First-principles data

- cubic elemental tantalum (Im-3m, #229), freestanding 0.7 nm thick membrane with (110) surface orientation, made, [1-1-1] transport, 3 ML slab, 300 K: DFT (r2SCAN) (remark: not checked against measurements) ballistic conductance per width 13.0 G₀/nm, ballistic conductance per cross-sectional area 1.43 ×10¹⁵ S/m², ratio to the bulk's ballistic conductance per area 0.839, ratio to the bulk's conductivity (at the same constant relaxation time) 0.735
- one N atom replacing one O atom in amorphous In-Ga-Zn oxide (In:Ga:Zn atomic ratio 5:1:3), site-averaged, EF at the CBM, relative to ½N₂ and ½O₂: HISS (remark: a learned potential made the glass; not checked against measurements, and a related check on crystals missed; a single hole may be bound too weakly) formation energy (charge 0) 4.85 eV
- polar orthorhombic (Pca21) Hf₀.₅Zr₀.₅O₂ with Ga on 6.25% of the cation sites and compensating vacancies on 1.56% of the O sites, (001) film, biaxial strain ε = +1%, one Hf₁₅Zr₁₅Ga₂O₆₃ quasirandom cell, lowest-lying unconstrained +P to −P path found, 32 f.u.: r²SCAN+rVV10 volume per cation site (at the transition state) 34.03 Å³, theoretical band gap (at the transition state) 3.88 eV
- ionization equilibrium [Ga(C₃H₂O₄)(H₂O)₄]⁺ ⇌ H⁺ + [Ga(C₃H₂O₄)(OH)(H₂O)₃] in aqueous media, ligand, in any protonation state: malonate: ωB97M-V/C-PCM//B3LYP-D4 with no outer waters and a literature proton hydration energy (remark: the same calculation in ωB97M-V/SMD missed its lab check) pKa at 25 °C -4.7